[optB86b-vdW on r2SCAN geometries] purple gold (AuAl₂) (#225), Ir at the Al position (IrAl), Δμi ≤ 0 and vacancy E_f ≥ 0 as the only bounds on the rich limits, no limits from other compounds (remark: not checked against measurements): defect formation energy of dissolved Ir, Au-rich chemical potentials, bulk Ir reference = 0.95 eV, defect formation energy of dissolved Ir, Al-rich chemical potentials, bulk Ir reference = 1.61 eV